Computed values

According to r2SCAN, NiAuSn₂ (P3̄m1) has a modulus of rigidity (G) of 40.3 GPa and a Young modulus of 108 GPa.